Simulation summary

1. trigonal Y-Ni-Au-In compound Y3Ni2AuIn3 (space group P31m, #157): r2SCAN+rVV10 density of states within about 0.4 eV of the Fermi level 0.560 states/eV per atom
2. monoclinic CdCu2O3 (cadmium copper oxide) (space group P2/m, #10): GGA-PBEsol (remark: doubtful: it relaxed to a cell whose proportions differ from the given one's by over 8%) volume 11.6 Å³/atom
3. rhombohedral Ca3CoRhO6 (calcium cobalt rhodium oxide) (space group R-3c, #167), V_Co (q = 0) center, relative to the pure elements, supercell of 44 atoms: r²SCAN (remark: doubtful: the run may have ended in a false, metastable or unconverged electronic or spin state) formation energy 2.01 eV
4. orthorhombic Ti-Cu compound TiCu2 (space group Cmcm, #63), (1 0 0) slab, 7.9 Å slab: EAM (force field) surface energy 1.61 J/m2